Computed values

When a reaction intermediate of RhCl(CO)2(g) + SiH4(g) → Rh(SiH3)(CO)2(g) + HCl(g) (singlet, whose only reacting bonds are the old Rh-Cl and the new Rh-Si, off the path) is calculated with ωB97X-D3(BJ), the H-Cl bond distance (bond that forms during the reaction) is 3.84 Å and the H-Cl Mayer bond order (bond formed by the reaction) is 0.04. We ran scalar-relativistic CCSD(T) on an isolated pair of neutral Se and Bi atoms (lowest electronic state found, head-on collision, by centre-of-mass energy) (remark: not checked against measurements; lacks spin-orbit coupling, which matters here) and found that its r_min(E = 1 eV) is 1.958 Å, its r_min(E = 3 eV) is 1.880 Å, its r_min(E = 10 eV) is 1.716 Å, its r_min(E = 30 eV) is 1.495 Å and its r_min(E = 100 eV) is 1.210 Å. We ran r²SCAN+rVV10 on a Br atom (bonded to 3 F, and to O of the surface) of intact adsorbed BrF3 on hydroxylated α-Al2O3(0001) slab carrying 15.3 bridging OH groups per square nanometer of surface (coverage 0.73 per nm²) and found that its shortest Br–F bond is 1.81 Å, its max. Br-F bond distance is 1.92 Å, its d(Br–O_surf) is 2.20 Å and its z − z(top heavy atom of the adsorbate-free surface) is 2.3 Å. We ran r²SCAN+rVV10 on the band of the rock of BH2 bonded to Ge and Si (mixed with the bend of SiH bonded to three Si; one mode per cell) at the reacting site after the step BH3(g) + H* → BH2* + H2(g) (at a surface Ge atom next to Si) on H-covered Si(001)-2×1 (2.4 nm² cell) (remark: not checked against measurements; this method's intensities are noisy on Si and Ge, and weak ones by twofold or more; the product may have lower forms) and found that its integrated IR absorption intensity per cell, polarised along the surface normal is 0.2 km/mol. We ran transition-state theory on optB88-vdW//r²SCAN+rVV10 on the reaction Ru(tmm)(CO)3 → Ru(tmm)(CO)2* + CO* (Ru(tmm)(CO)3 = tricarbonyl(trimethylenemethane)ruthenium) at a full inhibitor layer of aniline (bound by aniline → C6H6N* + H*; 2.7 per nm²), less one molecule per cell, on bare NiSi(010) slab cut from the Pnma cell with b as its shortest edge (1.13 nm² cell, gas at 10 Pa) (remark: not checked against measurements; from a constrained structure, not a true saddle; other bonds change too; the product can fall back, so it assumes a further step that takes 1 s; the slab has a lower form; the top may be a constrained point on the way into the layer; with estimated vibrations) and found that its log10 of the site-normalized net reaction rate in s⁻¹ at 150 °C, with competing channels neglected is -1.9, its log10 of the site-normalized net reaction rate in s⁻¹ at 250 °C, with competing channels neglected is -3.7 and its log10 of the site-normalized net reaction rate in s⁻¹ at 350 °C, with competing channels neglected is -5.6. We ran B2GP-PLYP-D3(BJ)//ωB97X-D3(BJ) on the gas-phase ion-pair formation e⁻ + IrMe(CO)2 → Ir(CO)2⁻ + CH3⁺ + e⁻ (remark: not checked against measurements) and found that its thermodynamic threshold energy at 0 K is 9.80 eV. We ran r²SCAN on a Zn atom (bonded to 4 O; to 5 O without the defect; 2.47 Å from the defect) at interstitial H (charge -1; as H on metal; nearest metals In at 1.8 Å, In at 2.1 Å, Zn at 2.5 Å, Ga at 2.5 Å and Zn at 3.2 Å) in amorphous In-Ga-Zn oxide (In:Ga:Zn = 4:2:3) (remark: not checked against measurements; a learned potential made the glass; usually not the lowest form at this charge; without the cell's charged background, about 0.2 eV higher per unit of positive charge; with the core hole its sign may differ) and found that its ΔEB(Zn 1s, initial state) with respect to the pristine-film Zn average is 0.14 eV and its initial-state Zn 1s core-level binding energy shift relative to the same atom in the defect-free structure is 0.21 eV. We ran PBE0-D3(BJ)//ωB97X-D3(BJ) on the gas-phase dissociative electron attachment e⁻ + SiMe2(OMe)2 → SiMe(OMe)2⁻ + CH3 (remark: not checked against measurements) and found that its thermodynamic threshold energy at 0 K is 2.91 eV. We ran rev-vdW-DF2 on fluorine replacing one molybdenum atom 1.2 Å beneath the silicon-terminated (10-11) face of hexagonal MoSi2 (F relaxes off the site) (remark: this method missed its lab check on pure metals; metastable, as the impurity lies lower away from the site) and found that its incorporation energy of F in place of Mo (F supplied by gaseous HF minus ½ H2, displaced atom going to crystalline Mo) is 1.46 eV and its segregation energy E_seg with respect to the same type of site at a depth of 4.6 Å (negative if this site is favoured) is -2.08 eV. We ran RPBE + Boltzmann transport with electron-phonon scattering on Heusler LuNi2Sn (remark: the same calculation in r2SCAN missed its lab check) and found that its ρph(295 K) is 44.6 μΩ cm and its electron mean free path λ at 295 K, from the ρλ product and the phonon-limited resistivity is 2.79 nm. When gaseous Hf(CH3O)3Cl is calculated with ωB97X-D3(BJ), the permanent dipole moment is 3.66 D. When an O atom (bonded to 1 Al at 1.90 Å, 2 Hf at 2.05 to 2.17 Å and 1 Ti at 2.33 Å; 1.6 Å into the monoclinic HfO2(001) from the electrode's outer plane) in a stack of m-phase HfO2(001) contacted on both sides by Ti3AlC(001) is calculated with PBEsol ΔSCF on r²SCAN geometries (remark: atoms' shifts narrowly missed their lab check; one small model of the interface; the stack's own moments are left out; the oxide's binding energies are probably too high), the O 1s BE (vs. EF, calibrated to one measured line) is 531.67 eV. When Al(C2H5)2F* → Al(C2H5)2* + F* on Al/Ir-terminated IrAl(110) is calculated with optB88-vdW//rev-vdW-DF2 (remark: the same calculation in rev-vdW-DF2 missed its lab check), the reaction barrier measured from the adsorbed reactant is 0.96 eV and the TS energy vs. gas-phase reactant is -1.29 eV. When CNH* dissociation to CN* + H* over the Ru/Si-terminated CsCl-type RuSi(110) slab is calculated with rev-vdW-DF2 (remark: this method missed its lab check), the reaction barrier measured from the adsorbed reactant is 1.24 eV. We ran ωB97M-V//ωB97X-D3(BJ) on the gas-phase dissociative ionization e⁻ + TiCl(OEt) → Ti(OEt)⁺ + Cl + 2 e⁻ (remark: not checked against measurements) and found that its thermodynamic threshold energy at 0 K is 11.26 eV. When an O atom (neighbours Zn at 1.96 Å (which has 4 O), Zn at 2.01 Å (4 O), Zn at 2.12 Å (5 O), In at 2.21 Å (6 O); H at 2.19 Å; 2.19 Å from the defect) at interstitial H (charge 0; as H on metal; nearest metals Zn at 1.9 Å, Zn at 2.2 Å, Zn at 2.7 Å, Zn at 2.7 Å and Zn at 2.9 Å) in amorphous In-Zn oxide (In:Zn = 1:3) is calculated with HSE06 on r²SCAN geometries (remark: a learned potential made the glass; this form is never the stable one in HSE06), the s-channel spin population in the atom's projector augmented-wave sphere is 0.008 electrons and the p-electron spin moment of the atom within its PAW sphere is 0.131 electrons. When layered hexagonal (held flat) Al0.67Sc0.33N with Gd on 2.08% of the cation sites (stress-free, one quasi-random Al31Sc16GdN48 cell) is calculated with PBEsol (remark: not checked against measurements), the lattice constant a is 3.452 Å and the lattice parameter c is 4.287 Å. When HfO2:(Al,Nb) in the polar Pca2₁ phase, on 3.12% and 3.12% of cation sites respectively (stress-free, one quasi-random Hf30AlNbO64 cell, single domain, axis 1 the long one and 3 along the polarization as counted from fluorite) is calculated with PBEsol (remark: not checked against measurements), the piezoelectric coefficient e33 is -1.43 C/m2, the piezoelectric coefficient e31 is -1.94 C/m2, the piezoelectric coefficient e32 is -1.54 C/m2, the piezoelectric coefficient e15 is -0.32 C/m2 and the piezoelectric coefficient e24 is 0.71 C/m2. We ran HSE06 on r²SCAN geometries on an O atom (bonded to 2 In and 1 Ga at 1.84 to 2.23 Å) in In-Ga-Zn oxide (amorphous, 3:1:1 metal atomic ratio) (defect-free, quenched sample 3) (remark: such values missed their lab check; a learned potential made the glass) and found that its ¹⁷O quadrupole coupling C_Q (eQV_zz/h) is 6.25 MHz. We ran HSE06 on Hg on Mg's site in MgO (space group Fm-3m) (in its lowest form at each charge) (remark: the supercell may bias an open shell's anisotropy; not checked against measurements) and found that its variation in defect formation energy with Fermi level at the top of the valence band, charge state +2, isotropic volume change of -1.5% is 181 meV, its variation in defect formation energy with Fermi level at the top of the valence band, charge state +2, isotropic volume change of +1.5% is -175 meV, its ΔEf at -2% biaxial strain in the (001) plane, lowest-energy defect orientation, q = +2, EF = E_VBM is 448 meV, its ΔEf at +2% biaxial strain in the (001) plane, lowest-energy defect orientation, q = +2, EF = E_VBM is -242 meV, its change in defect formation energy at -1% strain under uniaxial stress along [110] for charge state +2, most favorable orientation, Fermi level at the VBM is 142 meV and its change in defect formation energy at +1% strain under uniaxial stress along [110] for charge state +2, most favorable orientation, Fermi level at the VBM is 15 meV. When Hf0.5Zr0.5O2 (polar orthorhombic, No. 29) doped with V on 6.25% of cation sites and N on 3.12% of anion sites (stress-free, one quasi-random Hf15Zr15V2O62N2 cell) is calculated with r²SCAN+rVV10, the crystal volume per cation-sublattice site is 33.41 Å³ and the ⟨δ_polar⟩ of the anions from fluorite sites is 0.267 Å. We ran ωB97M-V//ωB97X-D3(BJ) on the gas-phase dissociation AlH(NEtMe2)⁺ → Al(NEtMe2)⁺ + H (remark: not checked against measurements) and found that its fragmentation energy at 0 K is 1.41 eV. When the reaction Si-O + HBr → Si-Br + H-O of one molecule with one Si-O bond in organosilicate glass (SiCOH) with two methyl groups to three Si (modelled as Si27C18O45H54) (at one 1.63 Å bond picked for a low transition state, with the attacked Si bonded to 3 O and 1 C, and the leaving O to 2 Si at an angle of 140° to the bond) is calculated with r²SCAN+rVV10 (remark: the glass is a bond-switching model), the calculated E_LUMO − E_HOMO at Γ for the starting cell without the molecule is 6.12 eV, the calculated supercell band gap at Γ with the unreacted molecule nearby is 5.86 eV, the calculated band gap Eg at Γ for the transition structure is 5.43 eV and the calculated Eg (supercell, Γ, product state) is 6.08 eV. When ScPdSi (space group Pnma, orthorhombic) (r2SCAN structure, axes b < a < c) is calculated with r²SCAN, the ρ₀λ product along a (constant mean free path approximation) is 31.3 ×10⁻¹⁶ Ω m², the product of bulk resistivity and electron mean free path for current along b, with constant mean free path is 9.91 ×10⁻¹⁶ Ω m², the ρ₀λ product along c (constant mean free path approximation) is 31.1 ×10⁻¹⁶ Ω m² and the ρλ product (constant mean free path, from the direction-averaged conductivity) is 18.2 ×10⁻¹⁶ Ω m². We ran r²SCAN ΔSCF on Pb on Si's site in α-quartz SiO2 (space group P3221) (charge 0, atom: O with 1 Si at 1.62 Å and 1 Pb at 2.01 Å, 2.0 Å from the defect) (remark: such values missed their lab check) and found that its change in oxygen 1s binding energy from its perfect-crystal value is -0.92 eV, its initial-state O 1s binding-energy shift with respect to the pristine crystal is 0.14 eV and its ΔEB(O 1s) due to final-state effects (vs. the pristine host) is -1.06 eV. We ran HSE06 on the F interstitial (F_i) in ceria (CeO2) (space group Fm-3m, cubic) (remark: a lower state may be missing; the guest may have taken a host atom's site; this method missed its lab check) and found that its highest stable charge q is 3 e. When the reaction Co(tmeda)Cl2* + Si* → Co(tmeda)Cl* + SiCl* on Si-terminated CoSi2(111) (tmeda: tetramethylethylenediamine) is calculated with rev-vdW-DF2 (remark: this method missed its lab check; only an estimate, as no saddle converged), the activation energy relative to the separately adsorbed reactants is 0.21 eV. We ran rev-vdW-DF2 on O* on Ru(0001) (1.7 O atoms/nm², most stable site) (remark: this method missed its lab check on pure metals) and found that its formation energy of adsorbed O from H2O(g) with H2(g) as by-product (negative means exothermic) is -0.66 eV. When H-decorated O vacancy near the interface of amorphous Al2O3 on amorphous InGaZn4O7 (2.2 Å into the amorphous InGaZn4O7 from interface 1) is calculated with HSE06 (remark: one site in one model; a lower structure may be missing; the passivant doesn't stay bonded at the defect; includes a wider rearrangement of the stack; its depth differs with its charge; not checked against measurements), the binding energy (positive if bound) relative to interstitial H 6.9 Å into the amorphous InGaZn4O7, Fermi level at the VBM of amorphous InGaZn4O7 is -0.72 eV and the binding energy relative to interstitial H 6.9 Å into amorphous InGaZn4O7, bound positive, midgap Fermi level of amorphous InGaZn4O7 is -0.72 eV. We ran PBE0-D3(BJ)//ωB97X-D3(BJ) on the gas-phase dissociative ionization e⁻ + LaCl2(NEtMe) → LaCl2 + NEtMe⁺ (rearranged) + 2 e⁻ (remark: not checked against measurements) and found that its thermodynamic threshold energy at 0 K is 8.93 eV. When the gas-phase dissociative electron attachment e⁻ + SiMe3(NH2) → SiMe3⁻ + NH2 is calculated with r²SCAN-D4//ωB97X-D3(BJ) (remark: not checked against measurements), the thermodynamic threshold energy at 0 K is 3.66 eV. We ran rev-vdW-DF2 on C2 adsorbed on the Si-terminated TaSi2(10-12) surface and found that its net atoms-in-molecules (AIM) charge of the adsorbate is -2.57 e, its ΔΦ (after minus before adsorption) at one adsorbate per 1.53 nm² is 0.03 eV and its highest adsorbate normal-mode frequency (harmonic approximation) is 986 cm⁻¹.